* ZnSr₂AsSb [Cmc2₁]: PBEsol+D3 calculated smallest direct gap 0.774 eV